amorphous InGaZnO4 of low density (5.53 g/cm³), In atom (bonded to 5 O at 2.10 to 2.27 Å), defect-free, quenched sample 4
functional: DFT-r2SCAN
remark: such values missed their lab check, which had only other elements; a learned potential made the glass
quadrupole coupling C_Q of ¹¹⁵In: 255 MHz
field-gradient asymmetry η: 0.56